DFT results

Crystal  Symmetry  Method  Remark  Result  measured
LiHf<sub>2</sub>N<sub>3</sub>  P-3m1, trigonal  HSE  -  theoretical E<sub>g</sub>^dir 3.73 eV; theoretical E<sub>gap</sub> with SO coupling 2.87 eV  -
InRh<sub>12</sub>Sb<sub>10</sub>Se<sub>13</sub>(101) surface  P1, triclinic  r²SCAN  on the InSb2Se3 side of (101), with the saddle 0.64 eV below the gas  E<sub>a</sub>(H<sub>2</sub>(g) dissociative adsorption, r2SCAN) 0 eV  -
La<sub>3</sub>ThV<sub>4</sub>O<sub>12</sub>  Pm, monoclinic  r²SCAN  -  shear modulus 75 GPa; Young's modulus 198 GPa  -
rock-salt MgSe  Fm-3m  r²SCAN  -  ρ 4.18 g/cm3; formation energy with respect to competing phases 11 meV atom⁻¹; cohesive energy per atom 3.58 eV per atom  density = 4.21 g/cm³ (rock salt); MgSe (phase not stated): cohesive energy = 662 kJ/mol, or 3.43 eV per atom (heats of formation)